BaCaZn, (110) film, about 11 Å thick, with Sr for the outermost Ba / DFT-PBEsol / work function 2.8 eV
Zn<sub>3</sub>YCa<sub>2</sub> in P4/mmm, (110) surface, 5.0 Å thick / r²SCAN+SOC / work function 3.1 eV
Ru3Ir in P-6m2, (11-20) surface, 4.0 Å film / DFT-PBEsol / work function 4.7 eV
Ga<sub>5</sub>Ni<sub>4</sub>Ru in P4/mmm, (110) surface, 4.2 Å thick / r²SCAN-L / work function 4.7 eV
PbAgLa in P6<sub>3</sub>mc, (11-20) surface, 7.3 Å thick / DFT (LDA) / work function 4.1 eV
Au<sub>6</sub>Pd<sub>2</sub>Hf, (100) thin film, around 12 Å in thickness, indices relative to the ordered structure's axes, outermost Au exchanged for Hg / HSEsol / work function 4.3 eV
NiAs-type NbS in P6<sub>3</sub>/mmc, (10-10) surface, 8.5 Å thick / DFT (LDA) / work function 4.6 eV
Sr<sub>7</sub>Ba<sub>2</sub> in P-3m1, (10-10) surface, 11.6 Å thick / r²SCAN+D3(BJ)+SOC / work function 2.4 eV
Mn2Fe3Co2 in C2/m, (110) surface, 3.8 Å film / DFT-r2SCAN / work function 4.2 eV
CoY<sub>3</sub>Te in P2<sub>1</sub>/m, (010) surface, 3.9 Å thick / DFT-PBEsol / work function 2.8 eV
V3GaC in Cmcm, (110) surface, 8.5 Å film / DFT-r2SCAN / work function 3.6 eV
RhLaSb<sub>2</sub>, (100) thin film, thickness t ≈ 13 Å (ordered-cell indices) / DFT-r2SCAN / work function 3.7 eV
SnCoMn<sub>2</sub> in F-43m, (110) surface, 4.2 Å thick / optPBE-vdW / work function 4.4 eV
AuCaAs in P-6m2, (11-20) surface, 6.5 Å thick / BEEF-vdW (remark: doubtful) / work function 4.0 eV
B<sub>5</sub>PAs<sub>2</sub>Sb<sub>2</sub> in Imm2, (010) surface, 3.5 Å thick / DFT-r2SCAN (remark: doubtful) / work function 4.3 eV
Y2GaTe in Cmcm, (001) surface, 6.2 Å film / DFT-r2SCAN / work function 3.0 eV
Sn<sub>2</sub>In<sub>3</sub>Mg in Cmmm, (010) surface, 21.4 Å thick / DFT-HSE06 / work function 4.1 eV
Ti2GaC in R-3m, (11-20) surface, 9.1 Å film / DFT-PBEsol / work function 3.4 eV
Al<sub>5</sub>Ni<sub>2</sub>Pt<sub>2</sub>Ru in P4mm, (110) surface, 8.5 Å thick / HSEsol+SOC / work function 5.0 eV
PbInClI<sub>2</sub>, Te replacing I (Te<sub>I</sub>) in a sheet, 25% Te doping / sX-LDA (remark: doubtful) / work function 5.1 eV
WRh3 in Pmmn, (001) surface, 4.7 Å film / rev-vdW-DF2 / work function 5.0 eV
In<sub>3</sub>Au in Pmmn, (001) surface, 18.1 Å thick / DFT-r2SCAN (remark: doubtful) / work function 4.0 eV
TaNiAl2 in P4/mmm, (110) surface, 6.0 Å film / TASK / work function 4.3 eV
In<sub>3</sub>Au<sub>2</sub>, (0001) thin film, ca. 13 Å thick, outermost indium exchanged for tin / DFT (LDA) / work function 4.1 eV